Simulation summary

[TASK] Zn on Si's site near the interface of amorphous SiO2 on amorphous InGaZnO4, 1.0 Å into the amorphous SiO2 from interface 1, at a site bonded to 4 O (remark: one site in one model; not converged with the cell's size; the same calculation in HSE06 missed its lab check): effective correlation energy U for defect charge q = -1 = 0.53 eV
[HSE06] interstitial C near the interface of SiO2 on 4H-SiC(1-100), 2.4 Å into the 4H-SiC from interface 1, bonded to 1 C + 2 Si at charge +2, bonded to 1 C + 3 Si at charge -2 (remark: one site in one model; the defect moves or rebonds away from this site; its depth differs with its charge; this method missed its lab check): effective correlation energy U for defect charge q = +1 = 0.57 eV, effective correlation energy U for defect charge q = 0 = 1.12 eV, effective correlation energy U for defect charge q = -1 = 0.38 eV
[HSE06] nitrogen substituting for oxygen near the interface of amorphous Al2O3 on amorphous InGaZn4O7, site with 2 Al and 2 Zn neighbors in amorphous Al2O3, 0.0 Å away from interface 1 (remark: one site in one model; includes a wider rearrangement of the stack; not converged with the cell's size; this method missed its lab check): effective correlation energy U for defect charge q = +1 = 0.22 eV
[HISS] single Si vacancy in the near-interface region of Si2N2O on (001)-oriented Si, Si side of interface 2, 3.5 Å in, site bound to 4 Si (remark: one site in one model; a nearby site is lower; a lower state of another sort isn't counted; includes a wider rearrangement of the stack; its rebonding leaves an atom further out short of a bond; not converged with the cell's size; the same calculation in HSE06 missed its lab check): effective correlation energy U for defect charge q = +1 = 1.08 eV
[r²SCAN] O vacancy near the interface of SiO2 deposited on the polar faces of Al0.25Ga0.75N, interface 2, Al0.25Ga0.75N (000-1) (N face)/amorphous SiO2, d = 2.7 Å into the SiO2, site bonded to 2 Si atoms (remark: one site in one model; includes a wider rearrangement of the stack; not converged with the cell's size; the same calculation in HSE06 missed its lab check): effective correlation energy U for defect charge q = +1 = -1.70 eV
[r²SCAN] interstitial H atom near the interface of a SiO2 layer on Ge(001), distance to interface 2 = 2.4 Å, in a-SiO2, CN(O) = 1 at q = +1, CN(H) = 1 at q = -1 (remark: one site in one model; the defect moves or rebonds away from this site; its depth differs with its charge; the same calculation in HSE06 missed its lab check): effective correlation energy U for defect charge q = 0 = -2.01 eV
[HSE06] oxygen vacancy near the a-La2O3/a-HfO2 interface, within a-HfO2, 5.2 Å beyond interface 2, first shell of 3 Hf (remark: one site in one model; includes a wider rearrangement of the stack; not converged with the cell's size; this method missed its lab check): effective correlation energy U for defect charge q = 0 = 0.64 eV
[HSE06] a Ge vacancy near the interface of pseudomorphic Ge on Si(001), 0.7 Å into the Ge from interface 1, at a site bonded to 2 Ge + 2 Si (remark: one site in one model; this method missed its lab check): effective correlation energy U for defect charge q = -1 = 0.20 eV